DFT results

KBaGdMo₃O₁₂ (Cc) by derived from displacements and Berry phases for the dielectric response (r2SCAN+U) → mean frequency of the polar vibrations 130 cm⁻¹
NaNi₄(CO₃)₃(OH)₃·3H₂O (P6₃) by derived from displacements and Berry phases for the dielectric response (r2SCAN+U) → mean frequency of the polar vibrations 188 cm⁻¹
monoclinic europium orthosilicate by derived from displacements and Berry phases for the dielectric response (r2SCAN) → mean frequency of the polar vibrations 155 cm⁻¹
NbVO₄ (C2/m) by derived from displacements and Berry phases for the dielectric response (r2SCAN+U) → mean frequency of the polar vibrations 307 cm⁻¹